LiHoMgWN<sub>4</sub> in P2<sub>1</sub>/c was studied in r²SCAN (remark: 4f moments left out), where its magnetic moment equals 0.00 Bohr magnetons per atom.

Within r²SCAN+rVV10, SrSnS<sub>2</sub> in Pm is found to have a magnetic moment of 0.00 Bohr magnetons per atom.

ZnBeSe<sub>2</sub> in I-42d was studied in HSE06, where its magnetic moment equals 0.00 Bohr magnetons per atom.

Bi<sub>2</sub>O<sub>2</sub>Te in I4/mmm was studied in r²SCAN+rVV10, where its magnetic moment equals 0.00 Bohr magnetons per atom.

Within r²SCAN+rVV10, CuSn<sub>2</sub>S<sub>4</sub> in Fd-3m is found to have a magnetic moment of 0.00 Bohr magnetons per atom.

Within r²SCAN+U, Sr3CuO5 in P2/m is found to have a magnetic moment of 0.00 Bohr magnetons per atom.

Ti<sub>3</sub>Nb<sub>3</sub>Ga<sub>2</sub> in R32 was studied in PBEsol, where its magnetic moment equals 0.00 Bohr magnetons per atom.

W2N in P63/mmc was studied in r²SCAN, where its magnetic moment equals 0.00 Bohr magnetons per atom.

ZnBe4Se5 in I-4 was studied in r²SCAN, where its magnetic moment equals 0.00 Bohr magnetons per atom.

RbGaO<sub>2</sub> in Pbca was studied in r²SCAN+rVV10, where its magnetic moment equals 0.00 Bohr magnetons per atom.

Within r²SCAN+rVV10, Sb<sub>4</sub>O<sub>4</sub>BrF<sub>3</sub> in Pm is found to have a magnetic moment of 0.00 Bohr magnetons per atom.

Within r²SCAN, BaIrF<sub>6</sub> in R-3 (remark: the magnetic order is undecided) is found to have a magnetic moment of 0.12 Bohr magnetons per atom.

Cu<sub>3</sub>Ag<sub>6</sub>Zn<sub>2</sub>Si<sub>2</sub> in I-43m was studied in r²SCAN, where its magnetic moment equals 0.00 Bohr magnetons per atom.

Within r²SCAN, Zr<sub>2</sub>Nb<sub>2</sub>Zn in R-3m is found to have a magnetic moment of 0.00 Bohr magnetons per atom.

SrBi<sub>4</sub>Ta<sub>2</sub>O<sub>11</sub>Te in Pmc2<sub>1</sub> was studied in revTPSS, where its magnetic moment equals 0.00 Bohr magnetons per atom.

Sr<sub>8</sub>Zr<sub>2</sub>Ta<sub>19</sub>Fe<sub>19</sub>Co<sub>2</sub>Sb<sub>21</sub>S<sub>8</sub> in P3m1 was studied in r²SCAN, where its magnetic moment equals 0.00 Bohr magnetons per atom.

Within r²SCAN, CaBe<sub>2</sub>Ge<sub>2</sub> in P4/nmm is found to have a magnetic moment of 0.00 Bohr magnetons per atom.

LaBiO<sub>3</sub> in R-3 was studied in HSE06, where its magnetic moment equals 0.00 Bohr magnetons per atom.

Rh<sub>8</sub>Zn<sub>3</sub>Si<sub>5</sub> in R3 was studied in r²SCAN, where its magnetic moment equals 0.00 Bohr magnetons per atom.

Within r²SCAN, FeCo<sub>3</sub>Ni<sub>4</sub> in I4/mmm is found to have a magnetic moment of 1.42 Bohr magnetons per atom.

Within r²SCAN, Ti<sub>9</sub>B<sub>2</sub>N<sub>8</sub> in R-3m is found to have a magnetic moment of 0.00 Bohr magnetons per atom.

Cs<sub>2</sub>SnTe<sub>3</sub> in C2/m was studied in HSE06, where its magnetic moment equals 0.00 Bohr magnetons per atom.

TaCrGe in P-62m was studied in r²SCAN, where its magnetic moment equals 0.77 Bohr magnetons per atom.

Within r²SCAN+U, Er<sub>2</sub>Mo<sub>2</sub>O<sub>7</sub> in P1 (remark: 4f moments left out) is found to have a magnetic moment of 0.00 Bohr magnetons per atom.

MgTi<sub>2</sub>Ge<sub>2</sub>O<sub>9</sub> in C2/c was studied in r²SCAN, where its magnetic moment equals 0.00 Bohr magnetons per atom.

Within r²SCAN, Ni4Ta2O9 in P-3c1 is found to have a magnetic moment of 0.00 Bohr magnetons per atom.

Within r²SCAN+rVV10, (NO)(PF<sub>6</sub>) in P1 is found to have a magnetic moment of 0.00 Bohr magnetons per atom.

SrCuBSe<sub>3</sub> in P6<sub>3</sub>/m was studied in HSE06, where its magnetic moment equals 0.00 Bohr magnetons per atom.

AgZn<sub>2</sub>AuO<sub>4</sub> in C2/m was studied in HSE06, where its magnetic moment equals 0.00 Bohr magnetons per atom.

Rb<sub>3</sub>O in P-3m1 was studied in optB86b-vdW, where its magnetic moment equals 0.00 Bohr magnetons per atom.

CaNbN2 in R-3m was studied in r²SCAN, where its magnetic moment equals 0.00 Bohr magnetons per atom.

ThMo<sub>2</sub>O<sub>6</sub> in Pnma was studied in r²SCAN+U, where its magnetic moment equals 0.00 Bohr magnetons per atom.